Simulation summary

Cd6S2TeSe3 (Cm)
functional: PBEsol+D3
remark: doubtful: it includes the strain energy of another functional's geometry
mixing energy relative to Cd3STe2 and Cd3SSe2 in the P3m1 structure: 5.595 meV per atom